DFT results

[PBE] post-perovskite gallium sesquioxide (remark: doubtful: it includes the strain energy of another functional's geometry): total-energy difference E − E_R-3c = 255.4 meV/atom